Computed values

According to PBE+U, KNaVO3 (potassium sodium vanadium oxide) (C2/c, No. 15) has an a-axis lattice constant of 5.827 Å, a lattice constant b of 11.08 Å, a c-axis length of 5.496 Å and a conventional-cell β of 99.00 °.